1. cubic boron nitride (F-43m), under [111] uniaxial tensile stress: DFT-PBEsol (remark: not checked against measurements) engineering tensile strain at the peak stress 10.6 %
2. diamond-cubic Ge (Fd-3m), Au on Ge's site, net spin 0 μB at charge -1 and 1 μB at charge -2: DD-r2SCAN (remark: the spin is unsure; such values missed their lab check) relaxation energy (charge -1, from the geometry of charge -2) 0.07 eV, Huang Rhys factor (charge -1, from the geometry of charge -2) 6.2, effective phonon energy (charge -1, along the -1/-2 configuration coordinate) 11 meV, relaxation energy (charge -2, from the geometry of charge -1) 0.08 eV, Huang Rhys factor (charge -2, from the geometry of charge -1) 6.8, effective phonon energy (charge -2, along the -1/-2 configuration coordinate) 11 meV
3. perovskite CaZrO3, (111) film at 0% biaxial strain, space group P21/c: DFT-PBEsol (remark: not checked against measurements) lowest zone-center optical phonon (20-atom cell, no LO-TO splitting) 77 cm-1, highest zone-center optical phonon (20-atom cell, no LO-TO splitting) 756 cm-1
4. fluorine-passivated wurtzite ZnO(10-10) with 11.9 fluorine atoms per nm², ligand transfer F* + Zn(CH3)2 → CH3* + ZnF(CH3), which hands CH3 to a top Zn atom (originally bonded to 4 F and 1 O), 1.34 nm² slab cell: HSE06-D3(BJ)//r2SCAN+rVV10 (remark: r2SCAN+rVV10 missed its lab check on barriers; other bonds change too; the surface is metastable, as it has a lower form) activation barrier (from an intermediate) 0.44 eV, transition-state energy (relative to the separated reactants) -0.30 eV, reverse barrier (from an intermediate) 0.71 eV, overall barrier (largest rise from any state to a later one, desorption included) 1.47 eV
5. zinc-blende Si0.5Ge0.5, silicon self-interstitial (Si_i), an ordered alloy, charge 0, C1 symmetry, local vibrational mode: the 3rd highest of 4, in a phonon gap: HSE06 at r2SCAN's lattice (remark: its lab check passed, but had no case like this) harmonic wavenumber (64-site cell, one k-point) 313 cm-1
6. amorphous InGaZnO4 (a-InGaZnO4), Ga atom (bonded to 4 O; 3.57 Å from the defect) at an O vacancy holding one H (charge -1; as H on metal; the missing O was bonded to 2 In and 1 Zn; nearest metals In at 1.9 Å, Zn at 2.2 Å, In at 2.2 Å, Ga at 3.3 Å and Ga at 3.6 Å): DFT-r2SCAN (remark: such values missed their lab check; a learned potential made the glass; it may ionize in a larger cell; metals trap two of the electrons, and in HSE06 such forms are almost never as stable as charge +1; includes a lasting rearrangement of the glass) quadrupole coupling C_Q of ⁷¹Ga 19.3 MHz, field-gradient asymmetry η 0.56
7. gaseous AlH(OMe), name: hydrido(methoxo)aluminium: ωB97X-D3(BJ) Al-H distance (center to ligand) 1.601 Å, Al-O distance 1.691 Å, H-Al-O angle 114 degrees
8. the gas-phase reaction AlMe2(NEt2) → AlMe(NEt2) + Me: ωB97M-V//PBE0-D3(BJ) (remark: not checked against measurements) bond dissociation enthalpy at 298 K 363.1 kJ/mol, Gibbs energy of reaction at 298 K and 1 bar 316 kJ/mol, Gibbs energy of reaction at 500 K and 1 bar 282 kJ/mol, Gibbs energy of reaction at 700 K and 1 bar 249 kJ/mol
9. bixbyite In2O3 (Ia-3), Si on In's site next to Si on In's site, charge +2, on the In site with 6 O at 2.13 to 2.23 Å, atom: O with 1 Si at 1.69 Å and 2 In at 2.35 to 2.48 Å, 1.7 Å from the defect: DFT-r2SCAN Bader charge of O (ground state) -1.49 e, change in the Bader charge of O (from the perfect crystal) -0.20 e
10. SiH3SiH_ads → SiH3_ads + SiH_ads step on the Ru/Si-terminated surface of CsCl-type RuSi(110): RPBE//rev-vdW-DF2 (remark: not checked against measurements; a bond is so stretched that an adsorbate may be little more than its pieces) reaction energy (each species adsorbed separately) 0.08 eV
11. bare TiN(100) surface relative to an amorphous Si3N4 surface with NH2 and NH densities of 4.3 and 4.3 nm⁻², initial uptake of (benzene)(1,3-cyclohexadiene)ruthenium after the inhibitor acetylacetone (enol) (100 Pa; a layer with a one-molecule gap in each cell wherever it stays), precursor partial pressure 10 Pa: transition-state theory on r2SCAN+rVV10 (no better than guessing on published processes) (remark: this method missed its lab check on sticking probabilities; first steps on ideal surfaces, not a film's selectivity; one patch of a glass that a learned potential made; the limits are for a further step that takes 1 s or no time; the slab has a lower form; this approach missed its lab check on selectivity; uptake on Si3N4 may be too low; uptake on TiN(100) is rough) lower limit of log10 of the uptake rate on TiN(100) over that on Si3N4 (150 °C) -5.0, lower limit of log10 of the uptake rate on TiN(100) over that on Si3N4 (250 °C) -6.4, lower limit of log10 of the uptake rate on TiN(100) over that on Si3N4 (350 °C) -7.3, upper limit of log10 of the uptake rate on TiN(100) over that on Si3N4 (150 °C) 4.8, upper limit of log10 of the uptake rate on TiN(100) over that on Si3N4 (250 °C) 6.6, upper limit of log10 of the uptake rate on TiN(100) over that on Si3N4 (350 °C) 7.7
12. the reaction SiH2CH3* → CH3* + SiH2* on Si-terminated NbSi2(10-12): rev-vdW-DF2 C-Si distance in the transition state (breaking bond) 2.21 Å, magnitude of the transition state's imaginary frequency (rigid slab) 289 cm-1, net Bader charge on the adsorbate in the transition state -0.47 e, zero-point correction to the forward barrier -0.02 eV